According to transition-state theory on rev-vdW-DF2//r2SCAN+rVV10, the reaction [C4H9S]* + Ru(EtCp)2 → EtCp* + [C4H9S]Ru(EtCp) (Ru(EtCp)2 = bis(ethylcyclopentadienyl)ruthenium) at a full inhibitor layer of butanethiol (bound by BuSH → C4H9S* + ½ H2; 5.7 per nm²), less one molecule per cell, on clean (0001) surface of ruthenium (1.57 nm² cell, gas at 10 Pa) (remark: not checked against measurements; an inhibitor lifts off the surface, over an unknown barrier; from a constrained structure, not a true saddle; includes a rearrangement of the surface; its electronic state is in doubt; the final products' energy is unknown; the top may be a constrained point on the way into the layer; with estimated vibrations) has a log10 of the net rate per site in s⁻¹, ignoring competing reactions (150 °C) of -29.9, a log10 of the net rate per site in s⁻¹, ignoring competing reactions (250 °C) of -24.5 and a log10 of the net rate per site in s⁻¹, ignoring competing reactions (350 °C) of -20.8. According to transition-state theory on r2SCAN+rVV10, the reaction OH* + ethanedithiol → C2H5S2* + H2O (ethanedithiol = 1,2-ethanedithiol) on methylated amorphous SiO₂ with 2.8 × 10¹⁴ Si-CH₃/cm² and 1.4 × 10¹⁴ OH/cm² (SiOCH model) (1.45 nm² cell, gas at 10 Pa) (remark: this method missed its lab check on sticking probabilities; a lower path may exist; one patch of a glass that a learned potential made; the slab may have a lower form; with estimated vibrations) has a log10 of the net rate per site in s⁻¹, ignoring competing reactions (150 °C) of -12.1, a log10 of the net rate per site in s⁻¹, ignoring competing reactions (250 °C) of -9.8, a log10 of the net rate per site in s⁻¹, ignoring competing reactions (350 °C) of -8.3 and a log10 of the net rate per site in s⁻¹, ignoring competing reactions (450 °C) of -7.2. According to transition-state theory on r2SCAN+rVV10, the reaction O-H* + MoCl5 → O-MoCl4* + HCl at a full inhibitor layer of 3-hexyne (bound by hexyne + H* → C6H11*; 2.7 per nm²), less one molecule per cell, on a-TiO₂ (4.1 OH/nm²) (1.46 nm² cell, gas at 10 Pa) (remark: not checked against measurements; an unconfirmed saddle; its electronic state is in doubt; one patch of a glass that a learned potential made; the separated products may be too high; with estimated vibrations) has a log10 of the net rate per site in s⁻¹, ignoring competing reactions (250 °C) of 2.4, a log10 of the net rate per site in s⁻¹, ignoring competing reactions (400 °C) of 2.6 and a log10 of the net rate per site in s⁻¹, ignoring competing reactions (550 °C) of 2.2. At the transition-state theory on HSE06-D3(BJ)//r2SCAN+rVV10 level, the reaction APTES → SiC9H23NO3* (in which the surface's N-Si bond parts; APTES = (3-aminopropyl)triethoxysilane) on a-Si₃N₄ with an areal density of 4.3 per nm² for NH₂ and 4.3 per nm² for NH (1.16 nm² cell, gas at 10 Pa) (remark: r2SCAN+rVV10 missed its lab check on sticking probabilities; crowded by its periodic images; its edge-sharing tetrahedra may be unusually reactive; one patch of a glass that a learned potential made; other bonds change too; the product can fall back, so it assumes a further step that takes 1 s; the slab has a lower form; with estimated vibrations) shows a log10 of the net rate per site in s⁻¹, ignoring competing reactions (150 °C) of -4.6, a log10 of the net rate per site in s⁻¹, ignoring competing reactions (250 °C) of -4.1, a log10 of the net rate per site in s⁻¹, ignoring competing reactions (350 °C) of -3.9 and a log10 of the net rate per site in s⁻¹, ignoring competing reactions (450 °C) of -5.0. According to transition-state theory on rev-vdW-DF2//r2SCAN+rVV10, the reaction [C6H6N]* + W(CO)6 → [C6H6N]W(CO)5* + CO at a full inhibitor layer of aniline (bound by aniline + OH* → C6H6N* + H2O; 4.5 per nm²) on a-Al₂O₃ (7.2 OH/nm²) (1.11 nm² cell, gas at 10 Pa) (remark: not checked against measurements; a structure isn't fully relaxed; from a constrained structure, not a true saddle; one patch of a glass that a learned potential made; the final products' energy is unknown; the slab has a lower form; with estimated vibrations) has a log10 of the net rate per site in s⁻¹, ignoring competing reactions (150 °C) of -58.0, a log10 of the net rate per site in s⁻¹, ignoring competing reactions (250 °C) of -47.0 and a log10 of the net rate per site in s⁻¹, ignoring competing reactions (350 °C) of -39.5. According to transition-state theory on optB88-vdW//r2SCAN+rVV10, the reaction Hf(NMe2)4 → C8H23HfN4* + H* (by C-H scission; Hf(NMe2)4 = tetrakis(dimethylamido)hafnium) at a full inhibitor layer of ethanol (bound by EtOH → C2H5O* + ½ H2; 4.7 per nm²) on bare Cu(111) (1.48 nm² cell, gas at 10 Pa) (remark: not checked against measurements; a product has no bond to the surface, and might desorb; assumes that the H is carried off; no saddle was found; the inhibitors move aside, over an unknown barrier; the products lie above the transition state; with estimated vibrations) has a log10 of the net rate per site in s⁻¹, ignoring competing reactions (150 °C) of -11.7, a log10 of the net rate per site in s⁻¹, ignoring competing reactions (250 °C) of -10.4 and a log10 of the net rate per site in s⁻¹, ignoring competing reactions (350 °C) of -9.5. According to transition-state theory on optB88-vdW//r2SCAN+rVV10, the reaction MoO2Cl2 → MoOCl2* + O* at a full inhibitor layer of thiophene (bound by thiophene → C4H4S*; 2.6 per nm²) on clean (110) surface of molybdenum (1.54 nm² cell, gas at 10 Pa) (remark: not checked against measurements; the product can fall back, so it assumes a further step that takes 1 s; with estimated vibrations) has a log10 of the net rate per site in s⁻¹, ignoring competing reactions (250 °C) of -8.2, a log10 of the net rate per site in s⁻¹, ignoring competing reactions (400 °C) of -6.5 and a log10 of the net rate per site in s⁻¹, ignoring competing reactions (550 °C) of -7.3. According to transition-state theory on rev-vdW-DF2//r2SCAN+rVV10, the reaction Hf(NMe2)4 → Hf(NMe2)3* + NMe2* (Hf(NMe2)4 = tetrakis(dimethylamido)hafnium) at a full inhibitor layer of iodoethane (bound by EtI → C2H4* + I* + ½ H2; 2.7 per nm²), less one molecule per cell, on clean (110) surface of tungsten (1.48 nm² cell, gas at 10 Pa) (remark: not checked against measurements; from a constrained structure, not a true saddle; the inhibitors move aside, over an unknown barrier; the product can fall back, so it assumes a further step that takes 1 s; the reference layer relaxed to a lower form; with estimated vibrations) has a log10 of the net rate per site in s⁻¹, ignoring competing reactions (150 °C) of -15.5, a log10 of the net rate per site in s⁻¹, ignoring competing reactions (250 °C) of -16.3 and a log10 of the net rate per site in s⁻¹, ignoring competing reactions (350 °C) of -16.8. According to transition-state theory on rev-vdW-DF2//r2SCAN+rVV10, the reaction Hf(NMe2)4 → HfC8H24N4(H2)* (in which the surface's O-H bond parts, with what it took from the surface in brackets; Hf(NMe2)4 = tetrakis(dimethylamido)hafnium) at a full inhibitor layer of bis(dimethylamino)dimethylsilane (bound by SiMe2(NMe2)2 + H* → SiC4H12N* + C2H7N; 3.1 per nm²), less one molecule per cell, on amorphous Ta2O5 with 4.7 OH per nm² (1.27 nm² cell, gas at 10 Pa) (remark: not checked against measurements; a lower path may exist; from a constrained structure, not a true saddle; one patch of a glass that a learned potential made; the slab has a lower form; with estimated vibrations) has a log10 of the net rate per site in s⁻¹, ignoring competing reactions (150 °C) of -11.3, a log10 of the net rate per site in s⁻¹, ignoring competing reactions (250 °C) of -10.5 and a log10 of the net rate per site in s⁻¹, ignoring competing reactions (350 °C) of -11.4. At the transition-state theory on r2SCAN+rVV10 level, the reaction [C2H5O]* + Ru(tmm)(CO)3 → [C2H5O]Ru(tmm)(CO)2* + CO (Ru(tmm)(CO)3 = tricarbonyl(trimethylenemethane)ruthenium) at a full inhibitor layer of ethanol (bound by EtOH → C2H5O* + ½ H2; 4.2 per nm²), less one molecule per cell, on clean (111) surface of platinum (1.67 nm² cell, gas at 10 Pa) (remark: not checked against measurements; with estimated vibrations) shows a log10 of the net rate per site in s⁻¹, ignoring competing reactions (150 °C) of -13.2, a log10 of the net rate per site in s⁻¹, ignoring competing reactions (250 °C) of -11.0 and a log10 of the net rate per site in s⁻¹, ignoring competing reactions (350 °C) of -9.5. According to transition-state theory on r2SCAN+rVV10, the reaction MoO2Cl2 → MoO2Cl* + Cl* at a full inhibitor layer of pyridine (bound by pyridine → C5H4N* + H*; 3.8 per nm²), less one molecule per cell, on clean (001) surface of C54-TiSi₂ (1.57 nm² cell, gas at 10 Pa) (remark: not checked against measurements; from a constrained structure, not a true saddle; other bonds change too; the slab has a lower form; with estimated vibrations) has a log10 of the net rate per site in s⁻¹, ignoring competing reactions (250 °C) of 4.2, a log10 of the net rate per site in s⁻¹, ignoring competing reactions (400 °C) of 4.2 and a log10 of the net rate per site in s⁻¹, ignoring competing reactions (550 °C) of 4.1. According to transition-state theory on r2SCAN+rVV10, the reaction InCp → In* + C5H5* (InCp = (cyclopentadienyl)indium) on TiN(100) (clean surface) (1.16 nm² cell, gas at 10 Pa) (remark: this method missed its lab check on sticking probabilities; a lower path may exist; its electronic state is in doubt; the product can fall back, so it assumes a further step that takes 1 s) has a log10 of the net rate per site in s⁻¹, ignoring competing reactions (150 °C) of 2.4, a log10 of the net rate per site in s⁻¹, ignoring competing reactions (250 °C) of -0.4, a log10 of the net rate per site in s⁻¹, ignoring competing reactions (350 °C) of -2.3 and a log10 of the net rate per site in s⁻¹, ignoring competing reactions (450 °C) of -3.6.